1. (101) surface of α-cristobalite SiO$_2$ with 4.9 Q³ silanols/nm², band of the O-H stretch of hydrogen-bonded OH bonded to Si (2 modes per cell) at the reacting site before the step O-Hf(C5H5)(OH)2* + H2O → O-Hf(OH)3* + CpH (earlier: HfCp(NMe2)3 binds at O-H and loses NMe2 as HNMe2, then H2O replaces the grafted group's NMe2 with OH, releasing HNMe2 (twice)), computational cell 1.6 nm² in area: r²SCAN+rVV10 (remark: not checked against measurements) IR intensity per cell from the dynamic dipole normal to the surface 310 km/mol